Simulation summary

We ran r²SCAN on the (121) surface of NdVO3 [Pnma] (remark: 4f levels left out) and found that its ionization potential is 3.94 eV.
When a (010)-oriented Sillén-type BaBiO2Br surface is calculated with r2SCAN+rVV10, the ionization potential is 6.30 eV.
We ran r2SCAN+rVV10 on the (001) surface of Sn3S4 [C2/m] and found that its ionization potential is 5.37 eV.
We ran r²SCAN on a (100)-oriented PbB2Se4 surface [P21/c, monoclinic] and found that its ionization potential is 4.47 eV.
When a (100)-oriented CsEuAsSe3 surface [P21/c, monoclinic] is calculated with r2SCAN+rVV10, the ionization potential is 2.01 eV.
When the (100) surface of CdRh2O4 [Fd-3m] is calculated with r²SCAN, the ionization potential is 4.19 eV.
When a (0001)-oriented alpha-gallium(III) oxide surface is calculated with PBEsol, the ionization potential is 6.92 eV.
When a (11-2)-oriented Y5Re2O12 surface [C2/m, monoclinic] is calculated with r²SCAN, the ionization potential is 3.65 eV.
We ran r²SCAN on a (101)-oriented melilite-type Ca2ZnGe2O7 surface and found that its ionization potential is 6.17 eV.
We ran r2SCAN+rVV10 on a (001)-oriented RbAg2CuTe2 surface [C2/m, monoclinic] and found that its ionization potential is 2.13 eV.
When a (10-11)-oriented Ba2Pb(AsO4)2 surface [R-3m, rhombohedral] is calculated with PBEsol, the ionization potential is 5.04 eV.
When a (100)-oriented K2HfSe3 surface [Cmc21, orthorhombic] is calculated with r2SCAN+rVV10, the ionization potential is 3.95 eV.